First-principles data

Task: estimate the r²SCAN on HSE06 geometries result for V_O in baddeleyite (zirconium dioxide) (charge +1, spin 1/2, on the O site with 3 Zr at a mean 2.09 Å, about C1 symmetry, nucleus: Zr with 6 O at 2.04 to 2.26 Å, with the most spin) (remark: hardly checked against measurements for such a metal; the orbital term is left out, and may be large; the isotropic part lacks core polarization; in a test radical the isotropic part was over 25% off the all-electron value).
Answer: axial ⁹¹Zr hyperfine coupling b (A∥ = a + 2b) -13.0 MHz